First-principles data

wurtzite GaN with Li on 8.33% of the cation sites and Ta on 8.33% of the cation sites, stress-free, one quasi-random Ga40Li4Ta4N48 cell, single domain
functional: r²SCAN+rVV10
remark: not checked against measurements
stiffness tensor element c11: 308 GPa
stiffness tensor element c12: 129 GPa
stiffness tensor element c13: 93 GPa
stiffness tensor element c33: 290 GPa
stiffness tensor element c44: 83 GPa

gas-phase dissociation Ta(O)Me2 → TaMe2 + O
functional: r²SCAN-D4//ωB97X-D3(BJ)
remark: not checked against measurements
bond strength (BDE, 0 K): 8.42 eV

wurtzite-structure Al0.75Sc0.25N with 8.33% of its cation sites occupied by Ga, (0001) film, εxx = εyy = +2%, single SQS cell (Al32Sc12Ga4N48)
functional: LDA
remark: not checked against measurements
longitudinal sound velocity v33^D: 8.50 km s⁻¹

GeCl3(OH)3²⁻ (aq), octahedral structure, 2S + 1 = 1
functional: ωB97M-V/SMD//B3LYP-D4 with no outer waters
net atomic charge of germanium from intrinsic atomic orbitals: 1.36 e
average intrinsic atomic orbital (IAO) charge per Cl ligand: -0.57 e
IAO charge per coordinated OH group (avg.): -0.55 e
partial charge on the most positive H atom from intrinsic atomic orbital analysis: 0.380 e

the gas-phase oxidative addition Ru(acac)2(CO) + SiH4 → RuH(SiH3)(acac)2(CO), acac: acetylacetonate
functional: PW6B95-D3(BJ)//ωB97X-D3(BJ)
remark: the same calculation in ωB97M-V missed its lab check on transition metals' reaction enthalpies; a species has a lower, rearranged form
enthalpy change from reactants to products at 298 K: 5.1 kJ/mol

HF-assisted hydrolysis of the Si–N bond in the silicon nitride cluster model Si(OH)3-NH2 in aqueous solution, 3 added explicit waters, c(etchant) = 1 mol/L, associative path instead of the lowest path located
functional: ωB97M-V/SMD//B3LYP-D4
remark: this method missed its lab check; ωB97M-V's Si-N barriers are far below those from measured etch rates
effective activation Gibbs energy at 25 °C (maximum rise above the lowest preceding minimum, reactants included): 54.2 kJ/mol

2-electron reduction of [Sn(OH)3(H2O)3]⁺ to [Sn(OH)3]⁻ and 3 H2O in aqueous solution
functional: ωB97M-V/SMD//B3LYP-D4 with 12 explicit outer waters
remark: the method's mean absolute error on like measurements is 0.19 V; a structure keeps a stray imaginary mode
standard reduction potential vs. SHE: -0.28 V

F atom loss from gaseous TiF(OH)3 to form Ti(OH)3
functional: r²SCAN-D4//ωB97X-D3(BJ)
remark: not checked against measurements
bond strength (BDE, 0 K): 6.06 eV

OH/H-terminated Si(100)-(2×1) (one of each per dimer, all OH on the same side of the dimer row), reaction aniline → NHPh* + H* (by N-H scission, opening one of the surface's Si-Si bonds), surface cell area 1.18 nm², p = 10 Pa
functional: transition-state theory on ωB97M-V//r²SCAN+rVV10
remark: r2SCAN+rVV10 missed its lab check on sticking probabilities; the saddle covers only part of the step
kB T² d ln k/dT for the reaction from the adsorbed state at 250 °C: 1.16 eV
log10 of the forward rate constant from the adsorbed state (s⁻¹) at 250 °C: 1.7
base-10 logarithm of the reverse rate coefficient in s⁻¹ at 250 °C: -1.3
log10 of forward reaction events per site per second at 250 °C, disregarding the reverse reaction: -5.3

SiH/Mo(111), A = 1.2 nm²
functional: rev-vdW-DF2
remark: lies above a mixture of thinner and denser layers in rev-vdW-DF2
work function of the adsorbate-covered surface at 3.3 per nm²: 4.74 eV
layer-averaged Bader charge of the adsorbates at a surface density of 3.3 nm⁻²: -0.51 e

CH2N(a) → HCN(a) + H(a) on the (110) face of CsCl-prototype RuSi terminated by both Ru and Si
functional: rev-vdW-DF2
remark: not checked against measurements
ΔE_rxn (species adsorbed separately): 1.11 eV

AlH2I adsorbed on the Cu(111) surface
functional: rev-vdW-DF2
shortest interfacial Al–Cu bond, adsorbate Al to surface Cu: 2.45 Å
shortest interfacial H–Cu bond, adsorbate H to surface Cu: 1.64 Å
shortest interfacial I–Cu bond, adsorbate I to surface Cu: 2.74 Å
d_max(Al-H) within the adsorbate: 1.77 Å
Al–I bond length in the adsorbate: 2.85 Å

reactant complex of the gas-phase insertion TiCpCl3 + SiCl2 → Ti(SiCl3)CpCl2, in the singlet electronic state
functional: ωB97X-D3(BJ)
d(Ti–Cl) for the bond broken by the reaction: 2.27 Å
MBO of the Ti–Cl bond that breaks in the reaction: 0.90
r(Ti–Si) for the bond made in the reaction: 4.31 Å
Mayer bond order of the Ti–Si bond formed in the reaction: 0.00
r(Si–Cl) for the bond made in the reaction: 2.70 Å
Mayer bond order of the Si–Cl bond formed in the reaction: 0.29

zinc blende SiGe, germanium self-interstitial, an ordered alloy, charge 0, atom: Si with 4 Ge at 2.38 to 2.57 Å and 3 Si at 2.89 to 2.93 Å, part of the defect
functional: r²SCAN ΔSCF
remark: such values missed their lab check; metastable, as the same atoms form a lower defect; one k-point can split like atoms by about 0.3 eV; the frozen core may make Si's shifts 10 to 20% too large
Si 2p core-level binding energy shift from the defect-free crystal: -0.21 eV
initial-state Si 2p binding-energy shift with respect to the pristine crystal: -0.06 eV
core-hole screening component of the silicon 2p XPS chemical shift vs. the defect-free crystal: -0.15 eV

amorphous indium zinc oxide with an atomic In:Zn ratio of 1:1, O atom (bonded to 4 In; 3.89 Å from the defect) at interstitial H (charge +1; as a hydroxyl; nearest metals Zn at 2.4 Å, Zn at 2.6 Å, In at 2.6 Å, In at 2.8 Å and In at 3.0 Å)
functional: HSE06 on r²SCAN geometries
remark: such values missed their lab check; a learned potential made the glass
¹⁷O quadrupole coupling C_Q (eQV_zz/h): 3.43 MHz

β-Ga2O3, arsenic-for-oxygen substitution, charge +2, spin 1/2, on the O site with 3 Ga at a mean 1.91 Å, about C1 symmetry, nucleus: O with 3 Ga at 1.86 to 1.96 Å, 2.66 Å from the atom with the most spin
functional: r²SCAN on HSE06 geometries
remark: this charge is never the stable one
oxygen-17 quadrupole coupling constant (QCC): 4.28 MHz
local spin population from Voronoi analysis: 0.082 electrons

Si2N2O in non-crystalline form, reaction Si-O + NH3 → Si-NH2 + H-O of one molecule with one Si-O bond, TS structure, for one Si–O bond (1.63 Å, Si–O–Si angle 120°) chosen for a low-lying TS, with 3 O and 1 N around the attacked Si and 2 Si around the leaving O
functional: r²SCAN+rVV10
remark: a learned potential made the glass; the attacked bond doesn't fully break
magnitude of the imaginary frequency with all other glass atoms fixed: 931 cm⁻¹
Si···O separation of the attacked centre and the leaving atom: 1.94 Å
Si···N separation of the attacked centre and the guest molecule's N: 1.81 Å
N(molecule)–H(transferred) distance: 1.37 Å
distance between the leaving O and the transferred H: 1.14 Å

the gas-phase oxidative addition RhCl3 + NH3 → RhH(NH2)Cl3
functional: transition-state theory with Eckart tunneling on PBE0-D3(BJ)//ωB97X-D3(BJ)
remark: the same calculation in ωB97M-V missed its lab check on rates; a ground state's spin is unsure; needs a change of spin, so may be far slower; may be far slower at low pressure; the pair may be trapped as a complex
log10 k_HPL (triplet pathway, T = 100 °C, k in cm³/molecule/s): -18.9
log10 k_HPL (triplet pathway, T = 200 °C, k in cm³/molecule/s): -17.7
log10 k_HPL (triplet pathway, T = 300 °C, k in cm³/molecule/s): -16.8
log10 k_HPL (triplet pathway, T = 400 °C, k in cm³/molecule/s): -16.1

amorphous In-Ga-Zn oxide (In:Ga:Zn = 4:1:1), O atom (bonded to 3 In and 1 Zn; 3.20 Å from the defect) at interstitial H (charge +1; as a hydroxyl; nearest metals Ga at 2.5 Å, In at 2.5 Å, In at 2.5 Å, Zn at 2.7 Å and In at 3.3 Å)
functional: LAK on r²SCAN geometries
remark: such values missed their lab check; a learned potential made the glass
¹⁷O quadrupole coupling C_Q (eQV_zz/h): -1.28 MHz

β-Si3N4 (P6_3/m), hydrogen at an interstitial site, direction-averaged, q = +1, n_def = 1e20 cm⁻³, carrier-phonon scattering not included
functional: PBEsol (partly with r²SCAN force constants) + T-matrix and Boltzmann transport
remark: the same calculation in r2SCAN missed its lab check on dopants that give free carriers; the defect's scattering is probably a little low; this method makes the pure crystal's conductivity far too high
lattice thermal conductivity κL at 300 K for a boundary mean free path of 20 nm: 21.4 W/(m·K)
lattice thermal conductivity κL at 300 K for a boundary mean free path of 100 nm: 50.9 W/(m·K)
lattice thermal conductivity κL at 300 K for a boundary mean free path of 1000 nm: 101 W/(m·K)

gaseous SiCl3(NH2)
functional: PBE0-D3(BJ)
μ: 2.35 D
highest occupied molecular orbital eigenvalue, ε_HOMO: -8.40 eV
calculated ΔE_HOMO-LUMO: 7.85 eV
ZPE: 83.2 kJ/mol
absolute entropy at 298 K (standard state): 359 J/(mol K)
harmonic IR peak position of the most intense band: 592 cm⁻¹

gaseous TiF2(OH)2, name: difluorodihydroxotitanium
functional: ωB97X-D3(BJ)
zero-point vibrational energy (ZPVE): 0.820 eV
ω_min (harmonic): 133 cm⁻¹
ω_max (harmonic): 3949 cm⁻¹

gas-phase dissociative ionization e⁻ + BH3(NCMe) → BH3 + MeCN⁺ + 2 e⁻, NCMe: acetonitrile
functional: CCSD(T)//ωB97X-D3(BJ)
remark: not checked against measurements
thermochemical threshold at 0 K: 12.93 eV

WSF4 sublimation as W2F8S2 vapor (2 formula units per gas molecule), chain structure, space group Pca21, 8 formula units per primitive cell
functional: r²SCAN+rVV10//rev-vdW-DF2
remark: the same calculation in rev-vdW-DF2 missed its lab check on differences between like compounds
static sublimation energy without vibrational contributions: 106.3 kJ/mol
molar enthalpy of sublimation at T = 298 K: 101.7 kJ/mol

180° ferroelectric domain wall lying in the (10-10) plane of wurtzite SiC, zigzag 180° wall with IDB* atomic structure, +4% biaxial strain ⊥ Ps
functional: HSE06 on r²SCAN+rVV10 geometries
remark: not checked against measurements
DW energy: 390.3 mJ/m²
areal energy barrier for rigid domain-wall motion by one step: 871.0 mJ/m²

neutral Cl atom interacting with a neutral Zr atom in vacuum, spin-polarized (unrestricted), lowest state found
functional: scalar-relativistic r²SCAN
twice the total spin projection (2S_z) at 0.6 Å: 1
twice the total spin projection (2S_z) at 0.7 Å: 1
twice the total spin projection (2S_z) at 0.8 Å: 1
twice the total spin projection (2S_z) at 0.9 Å: 1
twice the total spin projection (2S_z) at 1 Å: 3
twice the total spin projection (2S_z) at 1.1 Å: 1

Al1 Li2 Rh1 (F-43m), no grain boundaries, completely diffuse surface scattering, orientation average
functional: PBEsol + a Boltzmann size-effect model
remark: not checked against measurements; its bulk resistivity comes from a calculation that missed its lab check
square-wire resistivity at 295 K and 5 nm linewidth: 25.2 μΩ-cm
square-wire resistivity at 295 K and 10 nm linewidth: 16.0 μΩ-cm
square-wire resistivity at 295 K and 20 nm linewidth: 11.4 μΩ-cm
square-wire resistivity at 295 K and 50 nm linewidth: 8.64 μΩ-cm

reaction Ir(EtCp)* → Ir(cyclo[C(CHCH3)CHCHCHCH])* + H* on Si-terminated IrSi(011) (axes b < a < c)
functional: optB88-vdW//rev-vdW-DF2
remark: the same calculation in rev-vdW-DF2 missed its lab check; the barrier may be too low, as DFT didn't follow the whole path
energy barrier for the surface reaction from the adsorbed initial state: 0.81 eV

non-crystalline In–Ga–Zn oxide with [In]:[Ga]:[Zn] = 1:4:1, H atom (of a hydroxyl; nearest O at 0.963 and 2.15 Å; its O has Ga at 1.90 Å (which has 5 O), Ga at 2.00 Å (6 O)) at interstitial H (charge -1; as a hydroxyl; nearest metals Ga at 2.4 Å, Ga at 2.4 Å, Ga at 2.5 Å, In at 2.7 Å and In at 2.9 Å)
functional: LAK on r²SCAN geometries
remark: such values missed their lab check, which had only other elements; a learned potential made the glass; metals trap two of the electrons, and in HSE06 such forms are almost never as stable as charge +1; includes a lasting rearrangement of the glass
C_Q(²H): 0.296 MHz
asymmetry parameter of the nuclear quadrupole interaction: 0.06

bare W(110), reaction [C5H7O2]* + MoCl5 → Cl* + [C5H7O2]MoCl4* at a full inhibitor layer of acetylacetone (enol) (bound by Hacac → C5H7O2* + ½ H2; 2.7 per nm²), 1.48 nm² cell
functional: rev-vdW-DF2//r²SCAN+rVV10
remark: not checked against measurements; a lower path may exist; the top may be a constrained point on the way into the layer
saddle-point energy relative to the isolated reactants: -0.40 eV

tetragonal P4mm PbTiO3(001) slab between two Rh-terminated RhAl(001) contacts held at the same potential, 17 cation layers, TiO2-terminated, CsCl-type RhAl strained to match the film, abrupt interfaces, single domain, layers numbered from the interface the polarization points away from
functional: r²SCAN+rVV10
remark: not checked against measurements; the electrode is strained by up to 7.8%
out-of-plane polar cation–anion displacement δz in cation plane 13: 0.27 Å
out-of-plane polar cation–anion displacement δz in cation plane 14: 0.35 Å
out-of-plane polar cation–anion displacement δz in cation plane 15: 0.27 Å
out-of-plane polar cation–anion displacement δz in cation plane 16: 0.30 Å
out-of-plane polar cation–anion displacement δz in cation plane 17: 0.25 Å

wurtzite AlN, migration of the vanadium interstitial, path: the lowest for long-range travel within one plane, charge +2
functional: r2SCAN
remark: depends on the cell's size; a rival form or path lies close; the supercell may bias an open shell's anisotropy; a doubtful electronic state; not checked against measurements
migration barrier at a hydrostatic volumetric strain of -1.5%: 2.768 eV
migration barrier at a hydrostatic volumetric strain of +1.5%: 2.572 eV
migration energy at +2% biaxial strain in the (001) plane: 2.826 eV
minimum hopping barrier among orientations at ε = -1% under uniaxial stress σ ∥ [100]: 2.624 eV
minimum hopping barrier among orientations at ε = +1% under uniaxial stress σ ∥ [100]: 2.693 eV